Task: estimate the HSE06 result for orthorhombic BaSr$_3$O$_3$ (Imm2, No. 44).
Answer: formation enthalpy -2.19 eV atom⁻¹

Task: estimate the PBEsol result for orthorhombic RhRuAl (Fmmm, No. 69).
Answer: formation enthalpy -0.18 eV atom⁻¹

Task: estimate the PBEsol result for BaHfSb2O8 (P-3m1).
Answer: formation enthalpy -2.12 eV atom⁻¹

Task: estimate the RPA@r2SCAN result for TiPtSn (P63/mmc).
Answer: formation enthalpy -0.70 eV atom⁻¹

Task: estimate the rev-vdW-DF2 result for PtTa2Te6 (C2/m).
Answer: formation enthalpy -0.33 eV atom⁻¹

Task: estimate the PBEsol result for trigonal AlB$_2$N$_2$P (P3m1, No. 156).
Answer: formation enthalpy -0.67 eV atom⁻¹

Q: What does AM05 give for Zn2WMoN4 (P-6m2)?
A: The formation enthalpy is -0.62 eV atom⁻¹.

Task: estimate the r2SCAN+D4 result for hexagonal CdAl$_2$C (P6$_3$/mmc, No. 194).
Answer: formation enthalpy -0.01 eV atom⁻¹

Task: estimate the WC result for orthorhombic Ca$_2$PtO$_4$ (Cmmm, No. 65) (remark: doubtful: it includes the strain energy of another functional's geometry).
Answer: formation enthalpy -2.07 eV atom⁻¹

Task: estimate the r2SCAN+rVV10 result for cubic Zn$_3$MgO (Pm-3m, No. 221).
Answer: formation enthalpy -0.12 eV atom⁻¹

Q: What does MACE-MPA-0 (machine-learned potential) give for monoclinic Ag$_2$ZnSiO$_4$ (C2/m, No. 12)?
A: The formation enthalpy is -1.46 eV atom⁻¹.

Q: What does HSE06 give for trigonal BeMg$_7$S$_6$Se$_2$ (P3m1, No. 156)?
A: The formation enthalpy is -1.41 eV atom⁻¹.